DFT results

## low-density a-InGaZnO₄ model with ρ = 5.53 g·cm⁻³, O atom (neighbours Zn at 1.95 Å (which has 4 O), In at 2.17 Å (3 O), In at 2.19 Å (5 O), In at 2.25 Å (5 O); 2.82 Å from the defect) at an O vacancy holding one H (charge 0; as H on metal; the missing O was bonded to 4 In; nearest metals In at 2.2 Å, In at 2.3 Å, In at 2.6 Å, In at 2.7 Å and Ga at 3.6 Å)
HSE06 on r2SCAN geometries results
remark: a learned potential made the glass; this form is never the stable one in HSE06
s-like net spin within the atom's PAW radius: 0.011 electrons
np↑ − np↓ within the atomic PAW sphere: 0.093 electrons